Simulation summary

r²SCAN gives LaCu3Pt2 (space group P6/mmm) (+1.6% uniaxial strain along [1-100]) a volume of 16.9 Å³/atom.

GGA-PBE predicts that MnFePtCo5 (space group Pmmm) (-2% uniaxial strain along [010]) has a longest Pt bond length in the first coordination shell of 2.619 Å and a mean transverse normal strain of 0.643 %.

GGA-PBE gives lead scandium tantalum oxide (space group P4/mmm) a volume of 13.8 Å³/atom.

MACE-MPA-0+D3(BJ) (machine-learned potential) predicts that ordered Hf0.5Zr0.5S1.5Se0.5 (space group P3m1) (+2% uniaxial strain along [0001], other dimensions held) (remark: without LO-TO splitting) has a highest optical phonon frequency at Γ of 322 cm⁻¹.

LAK predicts that Cd3S2Te (space group C2/m) (+2.25% shear strain between [010] and [100]) has an average DOS within approximately ±0.4 eV of the Fermi level of 0.082 states/eV per atom.

GGA-PBE gives SnHfSe4 (space group Cmmm) a heat of formation of -0.66 eV per atom.

GGA-PBEsol predicts that Ga2HgSn (space group Cm) has a computed band gap of 0.00 eV.

GGA-PBEsol predicts that ordered Ga0.5Al0.5BN2 (space group P3m1) (-4.5% biaxial strain in the (0001) plane, other dimensions held) has an E_strain of 71.38 meV/atom and a direction-averaged in-plane stress σip (positive for tension) of -33.11 GPa.

When unstrained BaSnP2O8 (C2/m) is measured, the optical gap is 3.65 eV (UV absorption edge, UV-Vis absorption). HSE06@PBE predicts that BaSnP2O8 (space group C2/m) (+2.4% uniaxial strain along [001], other dimensions held) has a computed band gap of 5.75 eV.

GGA-PBEsol gives BaSrTiSnO6 (space group F-43m) a minimum optical phonon frequency ω_min at the Γ point (imaginary modes negative) of -65.21 cm⁻¹ and an average ε∞ of 5.133.

GGA-PBE predicts that silicon(IV) oxide (space group C2) (+1% biaxial strain in the (001) plane) has an E_strain of 1.043 meV/atom and a direction-averaged in-plane stress σip (positive for tension) of 1.162 GPa.

LDA (VWN) gives Ni3Cu3Al2 (space group R-3m) (on the lattice of Ni3Cu3Sn2) an average DOS within approximately ±0.2 eV of the Fermi level of 0.562 states/eV per atom.

PBE+rVV10L predicts that SnPbI4 (space group P2/m) has a directional harmonic mean hole mass ⟨1/mh*⟩⁻¹ of 0.803 m_e.

PBE+U predicts that CaAgCrF6 (space group P-31c) has a magnetization M of 0.33 μB/atom.

LAK gives HfZrSnSe6 (space group P3m1) a directional harmonic mean hole mass ⟨1/mh*⟩⁻¹ of 0.327 m_e.

r²SCAN gives Al6N5As (space group Cm) a mean distance d_avg of the 4 nearest atoms from the As site of 2.257 Å.